{"compound": "LiGaSi2O6 clinopyroxene", "space_group": "C2/c", "method": "r2SCAN", "calculated density [g/cm^3]": 3.74, "E_compound − E_competing phases [meV per atom]": 13, "energy of cohesion [eV/atom]": 5.79}